{"formula": "gas-phase reaction AlMeCl2(CO) → AlMeCl2 + CO", "xc": "ωB97M-V//PBE0-D3(BJ)", "remark": "this method missed its lab check", "Gibbs energy of reaction at 298 K and 1 bar [kJ/mol]": -8, "Gibbs energy of reaction at 500 K and 1 bar [kJ/mol]": -38}